{"compound": "ordered In0.5Ga0.25Al0.25As0.75P0.25", "space_group": "Cm", "method": "LDA", "remark": "doubtful: it includes the strain energy of another functional's geometry", "alloy formation enthalpy from the Cm parent compounds In2GaAlAs4 and In2GaAlP4 [meV per atom]": 5.272}